- Ti4Ga5Sn (P4/m), (110) surface, 17.9 Å film: MACE-MPA-0 (machine-learned potential) surface energy 1.71 J/m2
- LaIrSiN (P4/nmm), Bi substituting for Ir, 1 in 8: DFT (r2SCAN) substitution energy 5.52 eV